{"formula": "Cd1 O3 Zn2", "sg": "Cmc21", "xc": "CAM-B3LYP", "remark": "doubtful: it includes the strain energy of another functional's geometry", "ΔH_mix relative to ZnO (P63mc) and CdO (P63mc) [meV per atom]": 4.114}